DFT results

| formula | space group | system | functional | remark | result |
|---|---|---|---|---|---|
| InGaZnO4 with an amorphous structure | - | O atom (neighbours Ga at 1.80 Å (which has 4 O), Zn at 1.86 Å (4 O), Zn at 1.94 Å (4 O); 2.52 Å from the defect) at an O vacancy (charge +2; the missing O was bonded to 1 In, 1 Ga and 1 Zn; nearest metals In at 1.7 Å, Zn at 2.1 Å, Zn at 3.0 Å, Ga at 3.1 Å and Ga at 3.4 Å) | HSE06 ΔSCF on r2SCAN geometries | not checked against measurements; a learned potential made the glass; includes a lasting rearrangement of the glass; without the cell's charged background, about 0.2 eV higher per unit of positive charge | O 1s core-level binding energy shift relative to the O average in the defect-free film -0.06 eV |
| a-InGaZnO (In:Ga:Zn = 1:4:1) | - | random atom, defects: none | LAK ΔSCF on r2SCAN geometries | not checked against measurements; a learned potential made the glass | ΔEB(O 1s) averaged over the 3 sites with a first coordination shell of 2 Ga and 1 Zn, measured from the mean O value in the film without defects 0.22 eV; O 1s BE shift vs. the defect-free film's O mean (average of the 7 sites with 3 Ga as bonded neighbors) 0.13 eV; ΔEB(O 1s) averaged over the 3 sites with a first coordination shell of 1 In and 2 Ga, measured from the mean O value in the film without defects 0.06 eV; site-averaged Zn 2p CLS (4 sites, site BE minus mean Zn BE in the defect-free film) 0.30 eV; ΔBE(Zn 2p) relative to the Zn mean in the defect-free film (min of 4 sites) 0.00 eV; ΔBE(Zn 2p) relative to the Zn mean in the defect-free film (max of 4 sites) 0.65 eV |
| indium gallium oxide (amorphous, 1 In per 1 Ga) | - | O atom (of a hydroxyl; neighbours In at 2.24 Å (which has 6 O), In at 2.28 Å (5 O), In at 2.29 Å (6 O); H at 0.976 Å; 0.98 Å from the defect) at interstitial H (charge -1; as a hydroxyl; nearest metals In at 2.6 Å, In at 2.7 Å, Ga at 2.8 Å, In at 2.8 Å and In at 3.0 Å) | LAK ΔSCF on r2SCAN geometries | a learned potential made the glass; the structure isn't a minimum in HSE06; metals trap two of the electrons, and in HSE06 such forms are almost never as stable as charge +1; includes a lasting rearrangement of the glass; without the cell's charged background, about 0.2 eV higher per unit of positive charge | O 1s core-level binding energy shift relative to the O average in the defect-free film 1.69 eV |
| α-quartz silica | P3221, No. 154 | Ir interstitial (Ir_i), charge -1, atom: O with 2 Si at 1.77 Å and 1 Ir at 2.05 Å, 2.0 Å from the defect | HSE06 ΔSCF on r2SCAN geometries | such values missed their lab check | ΔBE(O 1s) vs. defect-free bulk -2.24 eV |
| amorphous In-Ga-Zn oxide (In:Ga:Zn = 2:1:2) | - | O atom (neighbours Ga at 1.96 Å (which has 4 O), Ga at 1.97 Å (5 O), In at 2.43 Å (6 O), In at 2.44 Å (7 O); 2.55 Å from the defect) at interstitial H (charge -1; as H on metal; nearest metals Ga at 1.7 Å, In at 1.9 Å, In at 3.0 Å, Ga at 3.0 Å and In at 3.2 Å) | LAK ΔSCF on r2SCAN geometries | not checked against measurements; a learned potential made the glass; usually not the lowest form at this charge; without the cell's charged background, about 0.2 eV higher per unit of positive charge | O 1s core-level binding energy shift relative to the O average in the defect-free film -0.73 eV |
| α-alumina | R-3c, No. 167 | C-for-Al substitution next to the O self-interstitial (C_Al–O_i), charge -3, atom: O with 1 C at 1.25 Å and 2 Al at 1.93 to 2.02 Å, part of the defect | HSE06 ΔSCF on r2SCAN geometries | such values missed their lab check | ΔBE(O 1s) vs. defect-free bulk -0.55 eV |
| Al2O3/GaN(0001) interface | - | O atom (bonded to 3 Al at 1.81 to 1.94 Å; 2.1 Å from the defect's centre; 4.7 Å into the amorphous Al2O3 from the interface at the Ga face (0001) of GaN) at an O vacancy (charge 0; 4.8 Å into the amorphous Al2O3 from the interface at the Ga face (0001) of GaN) in a stack | PBEsol ΔSCF on HSE06 geometries | atoms' shifts narrowly missed their lab check; one small model of the interface; the glass has partly ordered | O 1s chemical shift relative to the same atom in the absence of the defect 0.85 eV; O 1s core-level shift in the initial-state approximation, with respect to the same atom in the absence of the defect 1.05 eV; contribution of final-state screening to the oxygen 1s XPS shift compared with the same atom without the defect -0.20 eV |
| a-InGaZnO (In:Ga:Zn = 2:2:1) | - | O atom (of a hydroxyl; neighbours In at 2.23 Å (which has 6 O), In at 2.25 Å (6 O); H at 0.986 Å; 0.99 Å from the defect) at interstitial H (charge -1; as a hydroxyl; nearest metals Ga at 2.3 Å, In at 2.6 Å, In at 2.7 Å, Ga at 2.7 Å and In at 2.9 Å) | LAK ΔSCF on r2SCAN geometries | a learned potential made the glass; the structure isn't a minimum in HSE06; metals trap two of the electrons, and in HSE06 such forms are almost never as stable as charge +1; without the cell's charged background, about 0.2 eV higher per unit of positive charge | O 1s core-level binding energy shift relative to the O average in the defect-free film 0.23 eV |
| a-InGaZnO (In:Ga:Zn = 2:3:1) | - | O atom (neighbours Ga at 1.83 Å (which has 4 O), Ga at 1.85 Å (4 O), In at 2.19 Å (6 O)), pristine structure from quench run 1 | LAK ΔSCF on r2SCAN geometries | not checked against measurements; a learned potential made the glass | O 1s core-level binding energy shift relative to the O average in the defect-free film 0.44 eV |
| HfO2/SiO2 gate stack on Si0.75Ge0.25(001) biaxially strained to Si | - | O atom (bonded to 2 Si at 1.60 to 1.68 Å with an angle of 147°; 2.6 Å from the defect's centre; at the Si0.75Ge0.25/SiO2 interface at the channel's upper face) at interstitial H (charge +1; 0.9 Å into the Si0.75Ge0.25 from the Si0.75Ge0.25/SiO2 interface at the channel's upper face) in a stack | PBEsol ΔSCF on HSE06 geometries | atoms' shifts narrowly missed their lab check; one small model of the interface; the alloy is an ordered stand-in; a final state kept from drawing electrons into an empty level | ΔBE of O 1s (reference: mean line inside the a-SiO2 on top of the channel, defect absent) -0.15 eV; initial-state part of the O 1s shift (relative to the mean line inside the amorphous SiO2 on the channel's upper face without the defect) 0.86 eV; final-state (screening) part of the O 1s shift (relative to the mean line inside the amorphous SiO2 on the channel's upper face without the defect) -1.01 eV |
| TiN(111), with a full layer of O in the places of the next N, and H on one O in three | - | O atom (bonded to C, and to Ti of the surface; accepting an H bond from O) of intact adsorbed hexafluoroacetylacetone (enol), coverage 1.08 per nm² | r2SCAN ΔSCF on r2SCAN+rVV10 geometries | not checked against measurements; an idealized termination; a bond of the surface opens | core-level O 1s binding-energy shift (relative to O bonded to C in gaseous Hhfac, after adding the adsorbate-free surface's work function) -3.86 eV; initial-state part of the O 1s shift (relative to O bonded to C in gaseous Hhfac, after adding the adsorbate-free surface's work function) -1.66 eV; final-state (screening) part of the O 1s shift (relative to O bonded to C in gaseous Hhfac, after adding the adsorbate-free surface's work function) -2.20 eV |
| monoclinic HfO2(010) between Mo(110) electrodes with 5.6 more O per nm² | - | O atom (bonded to 2 Hf at 2.18 to 2.22 Å and 2 Mo at 2.19 to 2.25 Å; 1.7 Å into the monoclinic HfO2(010) from the electrode's outer plane) in a stack | r2SCAN ΔSCF | atoms' shifts narrowly missed their lab check; one small model of the interface; the shift's zero is unsure by a few tenths of an eV | EB − ⟨EB⟩ for O 1s (average taken in monoclinic HfO2(010), 3–5.5 Å from the metal) -0.45 eV |